CoSi2 (Fm-3m), randomly placed Pd atoms on Co sites, 12.1 per 100 lattice sites, or 36% of the Co sites by PBEsol => shortest distance from Pd to the nearest Pd 3.76 Å, shortest distance from Pd to the nearest Co 3.76 Å, shortest distance from Pd to the nearest Si 2.40 Å, shortest distance from Co to the nearest Co 3.73 Å, shortest distance from Co to the nearest Si 2.25 Å, shortest distance from Si to the nearest Si 2.47 Å